Computed values

Q: What does r²SCAN+rVV10 give for antipolar orthorhombic Pbca ZrO₂ with cation fractions of 9.38% yttrium and 9.38% vanadium (σ = 0, single SQS configuration, Zr₂₆Y₃V₃O₆₄)?
A: The effective CN of Y is 6.8, the d_mean(Y), bond length is 2.267 Å, the effective CN of Zr is 6.7, the d_mean(Zr), bond length is 2.145 Å, the effective CN of V is 4.7 and the d_mean(V), bond length is 1.877 Å.